orthorhombic ZrCu2SiGe (space group Cmcm, No. 63) / r²SCAN / mean interatomic distance between germanium and its 5 nearest neighbouring atoms: 2.387 Å
Sr2Mg2Pd2Sn3Ge (space group C2) / r²SCAN / mean interatomic distance between germanium and its 5 nearest neighbouring atoms: 2.632 Å / mean interatomic distance between tin and its 5 nearest neighbouring atoms: 2.799 Å